DFT results

Calculations on the reaction SiHBr3* → SiHBr2* + Br* on Si-terminated hexagonal MoSi2(10-11) with harmonic transition-state theory on RPBE//rev-vdW-DF2 (remark: the saddle is mainly another motion than the bond's breaking; further bonds break past the saddle; the reactant is unbound in this method, so this means little) yield a log10 of the forward rate constant in s⁻¹ (200 °C) of 6.5, a log10 of the forward rate constant in s⁻¹ (300 °C) of 7.5 and a log10 of the forward rate constant in s⁻¹ (400 °C) of 8.3.
Calculations on the elementary step cyclo[CH(SiH3)CHCHCHCH]* → cyclo[CH(SiH2)CHCHCHCH]* + H* over Si-terminated RhSi(011) (MnP structure, lattice parameters b < a < c) with harmonic transition-state theory on rev-vdW-DF2 (remark: this method missed its lab check on barriers; a pose with a barely broken bond is lower; the barrier may be too low, as DFT didn't follow the whole path; it probably has a faster way to split) yield a log10 of the forward rate constant in s⁻¹ (200 °C) of 12.1, a log10 of the forward rate constant in s⁻¹ (300 °C) of 12.3 and a log10 of the forward rate constant in s⁻¹ (400 °C) of 12.5.
With harmonic transition-state theory on RPBE//rev-vdW-DF2, we obtain for O loss from PtO(acac)* to give Pt(acac)* and O* on Pt(111) (acac: acetylacetonate) a log10 of the forward rate constant in s⁻¹ (200 °C) of 12.8, a log10 of the forward rate constant in s⁻¹ (300 °C) of 13.0, a log10 of the forward rate constant in s⁻¹ (400 °C) of 13.1 and a log10 of the backward rate constant in s⁻¹ (300 °C, per site at unit coverages) of 5.9.
Calculations on the surface reaction cyclo[C(CCH)CHCHCHCH](ads) → cyclo[C(CCH)CCHCHCH](ads) + H(ads) on IrAl(110) with mixed Al/Ir termination with harmonic transition-state theory on r2SCAN+rVV10//rev-vdW-DF2 (remark: the same calculation in rev-vdW-DF2 missed its lab check on barriers) yield a log10 of the forward rate constant in s⁻¹ (200 °C) of 8.9, a log10 of the forward rate constant in s⁻¹ (300 °C) of 9.7, a log10 of the forward rate constant in s⁻¹ (400 °C) of 10.2 and a log10 of the backward rate constant in s⁻¹ (300 °C, per site at unit coverages) of 6.8.